DFT results

Within harmonic transition-state theory on RPBE//rev-vdW-DF2, the reaction Co(CH2CHCH2)(CO)* → Co(CO)* + CH2CHCH2* on Co/Si-terminated CoSi(100) precovered with 12.8 Si per nm² (1.17 nm² cell) (remark: the surface itself rearranges; the layer rearranges into a higher form than its reference, and a lower one may exist) is found to have a log10 of the forward rate constant in s⁻¹ (200 °C) of 2.7, a log10 of the forward rate constant in s⁻¹ (300 °C) of 4.6, a log10 of the forward rate constant in s⁻¹ (400 °C) of 6.0 and a log10 of the backward rate constant in s⁻¹ (300 °C, per site at unit coverages) of 1.3.